First-principles data

A surface Al atom (bonded to 3 N, and to C of the adsorbate; 1.8 Å below the adsorbate-free surface's top heavy atom; one of 2 alike) beside intact adsorbed SiMe3Cl on F/AlN(0001) at θ = 0.75 F per surface Al (coverage 1.00 per nm²) was studied in r2SCAN on r2SCAN+rVV10 geometries (remark: the slab has an unscreened polarization field; at best metastable, as a reacted form is lower; a bond of the surface opens), where its Al Bader charge (ground state) equals 2.40 e and its Bader charge of Al with the core hole (hole charge included) equals 2.60 e.

Within LDA on r2SCAN+rVV10 geometries, a free-standing (111) slab of nonpolar orthorhombic (Pbcn) ZrO2 with 5 cation layers (indexed on a 5.0 × 5.6 × 5.2 Å cell, with 2 × (O replaced by NH) on each face per 48 Å² cell) (remark: not checked against measurements; the Pbcn crystal isn't quite a minimum; the bare film is only metastable; it may have no barrier to the lower form; only metastable) is found to have a total-energy change per substitution of NH for O on the bare film, with uptake of NH3 and release of H2O (negative when energetically favoured) of 1.147 eV.